First-principles data

Formula & System & Method & Remark & Mean initial-state Mo 3d BE shift vs. the mean BE inside the electrode [eV] & Minimum initial-state Mo 3d core-level shift relative to the mean line inside the electrode [eV] & Maximum initial-state Mo 3d core-level shift relative to the mean line inside the electrode [eV] \\
\hline
Mo(110)/m-HfO2(010)/Mo(110) (+5.6 O/nm²) & model's 44 Mo atoms bonded to 14 Mo in the electrode in a stack & PBEsol on r2SCAN geometries & atoms' shifts narrowly missed their lab check; one small model of the interface & -0.02 & -0.13 & 0.04 \\
amorphous SiO2 between Mo(110) electrodes with 1.8 more O per nm² & model's 5 Mo atoms bonded to ten Mo and one O in the electrode in a stack & PBEsol on r2SCAN geometries & atoms' shifts narrowly missed their lab check; one small model of the interface; the stack has a lower, rebuilt form & 0.09 & -0.02 & 0.30 \\
amorphous Al2O3 capacitor with Mo(110) electrodes and 6.2 excess O atoms per nm² & model's 2 Mo atoms bonded to nine Mo and one O in the electrode in a stack & PBEsol on r2SCAN geometries & atoms' shifts narrowly missed their lab check; one small model of the interface; the stack has a lower, rebuilt form & -0.01 & -0.07 & 0.06 \\